HfZrNb₂O₈ (space group P-4m2, No. 115), ε_biax = -2% in the (001) plane by PET-MAD-S 1.6 (machine-learned potential) => energy relative to the unstrained cell 15.78 meV/atom, mean in-plane stress, positive in tension -12.00 GPa
monoclinic AlNbO4 (space group C2/m), -1.2% uniaxial strain along [100] by PBEsol => energy relative to the unstrained cell 1.298 meV/atom, uniaxial stress, positive in tension -2.740 GPa
Zn₂SnSiO₆ (space group R3, No. 146), ε_biax = -1.2% in the (0001) plane by PBE => energy relative to the unstrained cell 3.838 meV/atom, mean in-plane stress, positive in tension -4.917 GPa
CoNiGeSi (space group Pmm2, No. 25), ε_biax = +1.2% in the (010) plane by PET-OMat-S (machine-learned potential) (remark: doubtful: it relaxed to a cell whose proportions differ from the given one's by over 8%) => energy relative to the unstrained cell 1.287 meV/atom, mean in-plane stress, positive in tension 1.461 GPa
MoPt2 (space group Immm), +2.4% biaxial strain in the (001) plane, other dimensions held by MEAM (force field) => energy relative to the unstrained cell 28.63 meV/atom, mean in-plane stress, positive in tension 11.83 GPa
lonsdaleite Si, ε_biax = +3% in the (0001) plane by LDA => energy relative to the unstrained cell 24.10 meV/atom, mean in-plane stress, positive in tension 6.147 GPa
BaTiO3 (space group Amm2), -2.4% biaxial strain in the (001) plane, other dimensions held by PET-MAD-S 1.6 (machine-learned potential) => energy relative to the unstrained cell 17.58 meV/atom, mean in-plane stress, positive in tension -9.632 GPa
MoFe (space group Cmme, No. 67), uniaxially strained by +1% along [100] by EAM (force field) => energy relative to the unstrained cell 0.982 meV/atom, uniaxial stress, positive in tension 2.267 GPa
InGaO₃ (space group R3c, No. 161), ε_biax = +0.8% in the (11-20) plane by r²SCAN => energy relative to the unstrained cell 1.165 meV/atom, mean in-plane stress, positive in tension 2.315 GPa
In3GaN4 (space group Pm), +1.5% biaxial strain in the (001) plane, other dimensions held by GFN1-xTB (tight binding) => energy relative to the unstrained cell 4.195 meV/atom, mean in-plane stress, positive in tension 2.673 GPa
4H-SiC (space group P63mc), -0.8% biaxial strain in the (11-20) plane by EDIP (force field) => energy relative to the unstrained cell 2.031 meV/atom, mean in-plane stress, positive in tension -3.952 GPa
GeSi₃O₈ (space group C2/m, No. 12), ε_biax = +1.5% in the (010) plane by rigid-ion Morse (force field) => energy relative to the unstrained cell 4.706 meV/atom, mean in-plane stress, positive in tension 5.590 GPa
NiAuSn₈ (space group C222, No. 21), uniaxially strained by -2.25% along [010] by PBEsol (remark: doubtful) => energy relative to the unstrained cell 3.633 meV/atom
SnSi₃CGe₃ (space group Cm, No. 8), ε_biax = +1% in the (100) plane by GFN1-xTB (tight binding) => energy relative to the unstrained cell 2.177 meV/atom, mean in-plane stress, positive in tension 1.687 GPa
CdZnIn₄O₈ (space group F-43m, No. 216), +1.5% [001] uniaxial strain, lateral dimensions fixed by PBEsol => energy relative to the unstrained cell 1.840 meV/atom, uniaxial stress, positive in tension 2.748 GPa
WMoS₄, 2D sheet, +2% in-plane uniaxial strain perpendicular to the shortest lattice vector by PBEsol => energy relative to the unstrained cell 4.338 meV/atom, uniaxial stress, positive in tension 2.584 N/m